Calculated properties

In the lab, CdO (monteponite, Fm-3m) shows a formation enthalpy of -258.2 kJ/mol, or -1.338 eV/atom. r2SCAN predicts that CdO (cadmium oxide) (P42/mnm) has a ΔH_f of -1.15 eV/atom. r2SCAN+rVV10 gives Na4WO5 (P-1) a ΔH_f of -2.21 eV/atom.